Simulation summary

Crystal; Symmetry; Case; Theory; Remark; ΔH_f [eV/atom]; observed
In2Ga4PSb5; Pm; -; RPBE; doubtful: it includes the strain energy of another functional's geometry; -0.2; -
ordered Sn₀.₅Ge₀.₅; P6₃mc, No. 186; -; DFT-LDA; doubtful: it includes the strain energy of another functional's geometry; 0.0; -
ordered Sn₀.₇₅Si₀.₂₅O₂; P2/m, No. 10; -; r2SCAN meta-GGA; -; -2.0; -
Sc₈Te; P-62m, No. 189; -; r2SCAN meta-GGA; -; -0.3; -
VTl₃SeS₃; R3m, No. 160; -; DFT (PBEsol); -; -0.6; -
CV₂; Pbcn, No. 60; -; DFT (PBE); -; -0.5; CV2 (phase not stated): formation enthalpy -146 kJ/mol, or -0.504 eV/atom (298 K)
Al₅V₂; P4/mbm, No. 127; -; DFT (PBEsol); -; -0.2; -
VTiO₄; Cmmm, No. 65; -; DFT (PBEsol); -; -2.8; -
Mo₂ZrHfS₈; Pm, No. 6; -; DFT-LDA; doubtful: it includes the strain energy of another functional's geometry; -1.2; -
AlGaS₃; C2/m, No. 12; -; PW91; doubtful: it includes the strain energy of another functional's geometry; -0.8; -
Nb₃TaSi₄C₈; I-4m2, No. 119; -; PET-OMat-S (machine-learned potential); -; 0.2; -
TiGeSi; Fdd2, No. 43; -; DFT (PBE); -; -0.5; -
TaTiSiGe; Pmn2₁, No. 31; -; revPBE; doubtful: it includes the strain energy of another functional's geometry; -0.3; -
Co3RhAg2Cu2; P1; -; DFT (PBEsol); -; 0.3; -
LiFeI4; C2/m; -; vdW-DF2; doubtful: it includes the strain energy of another functional's geometry; -0.8; -
Sn₂GeSi₂₁; Cmm2, No. 35; -; DFT (PBE); -; 0.1; -
PtRh; P4/mmm, No. 123; -; PET-OMAD-S (machine-learned potential); -; 0.0; -
ordered Ga₀.₅Al₀.₅P; P3m1, No. 156; -; DFT (PBE); -; -0.5; -
Sc₉B₃In₂Sn; P-3m1, No. 164; -; SevenNet-0 (machine-learned potential); -; -0.5; -
CoSb₂Te₄; R-3m, No. 166; 2D sheet, 1 layer; rev-vdW-DF2; -; 0.0; -
pyrite-type PdS2; Pa-3; -; LAK; doubtful: it includes the strain energy of another functional's geometry; -0.3; PdS2 (Pbca): formation enthalpy -19.4 kcal/mol (298 K)
CdIrLa; P-62m, No. 189; -; TPSS; doubtful: it includes the strain energy of another functional's geometry; -0.5; -
W2S3Se; Pm; -; DFT (PBE); doubtful: it includes the strain energy of another functional's geometry; -0.7; -
In2Ga2SSe3; P3m1; -; r²SCAN+D3(BJ); doubtful: it includes the strain energy of another functional's geometry; -0.7; -
RhSi; P2₁/c, No. 14; -; PET-MAD-S 1.6 (machine-learned potential); -; -0.8; RhSi (P213): formation enthalpy -0.63312 eV/atom
thortveitite-type In₂Si₂O₇; -; -; DFT (PBE); doubtful: it includes the strain energy of another functional's geometry; -2.1; -
In3GaTe2Se2; Cm; -; PBE+D3(BJ); -; -0.4; -
YbMg₂SbBi; P3m1, No. 156; -; PW91; doubtful: it includes the strain energy of another functional's geometry; -0.6; -
Sn₄S₄Te₃Se; -; 2D sheet; SevenNet-l3i5 (machine-learned potential); -; -0.3; -
PtCu2; I4/mmm; -; MACE-MPA-0 (machine-learned potential); doubtful: it relaxed to a cell whose proportions differ from the given one's by over 8%; -0.1; -
scheelite-type BaWO4; I41/a; -; DFT (PBEsol); -; -2.7; formation enthalpy -407 kcal/mol (298 K)
GaB₃Sb₄; P-43m, No. 215; -; WC; -; 0.4; -